{"compound": "solid Er(iPr-guan)3", "system": "molecular crystal, sp. gr. P-1, Z(primitive) = 2", "method": "rev-vdW-DF2", "remark": "this method missed its lab check on differences between like compounds; probably too high, as the crystal has no thermal expansion or disorder", "entropy change on sublimation at 298 K and 1 bar [J/(mol K)]": 256}